DFT results

1. wurtzite ZnO [P63mc], zinc monovacancy adjacent to a silver substitutional on zinc, net spin 0 μB at charge -1 and 1 μB at charge -2: r²SCAN + one-dimensional multiphonon theory with HSE06 coupling (remark: from an extrapolated curve; other routes probably dominate; depends on where the coupling is taken; such values missed their lab check badly, and real capture can be far faster) hole-capture cross section of the -2 charge state at room temperature, direct multiphonon process 1.9e-14 cm²